Calculations on a 2D sheet of Mg3BrCl5 with PW91 (remark: doubtful: the cell and its end members may not have kept one structure) yield an enthalpy of mixing from the two-dimensional end members MgCl2 and MgBr2 of the same structure type of 2.155 meV per atom.

Calculations on a 2D sheet of Mg2Br3Cl with rSCAN yield an enthalpy of mixing from the two-dimensional end members MgCl2 and MgBr2 of the same structure type of 13.51 meV per atom.

With PW91, we obtain for a sheet of Mg3Br4Cl2 (remark: doubtful: the cell and its end members may not have kept one structure) an enthalpy of mixing from the two-dimensional end members MgCl2 and MgBr2 of the same structure type of 2.336 meV per atom.